Calculated properties

monoclinic VNBr2 [No. 12] / HSE06+D3 / theoretical lowest direct bandgap: 3.08 eV / volumetric mass density: 4.18 g/cc
orthorhombic BaHfSe3 [No. 36] / r²SCAN+rVV10 / mass of selenium liberated in step 1 relative to initial sample mass: 10.7 %